a calculation of the electrons' pair interaction (RPA screening on LDA's bands) predicts that Ni2Al2Si (space group P3m1) has a Fermi-surface-averaged screened Coulomb interaction μ of 0.15.